orthorhombic titanium silicide (TiSi) in Pnma, vacancy-mediated Zr diffusion, on the Ti site, paired with a V_Ti, axes b < c < a / PBEsol on r2SCAN geometries (remark: not checked against measurements; activation energies built on it missed their lab check) / migration barrier (along [010]): 3.53 eV / upper bound on the migration barrier (in all three dimensions): 4.00 eV / top of the highest hop in which the guest moves (above the lowest guest-vacancy pair): 3.21 eV
Si(111), with one H on each top Si atom, etch step (*Si)3Si• + ClF3(g) → (*Si)3SiF + ClF2(g) (the dangling bond taking F from ClF3), 1.15 nm² cell / HSE06-D3(BJ)//r2SCAN+rVV10 with a CCSD(T) cluster correction (remark: not checked against measurements; a structure isn't fully relaxed; other bonds change too) / reaction energy (from the separated reactants to the separated products): -3.82 eV